Simulation summary

We ran r²SCAN with HSE06 band edges on Si substituting for Ga in Zn₂GaPN₄ [I4̄] and found that its ε(+/0) − Ev is 3.84 eV and its Ec − ε(+/0) is 0.04 eV.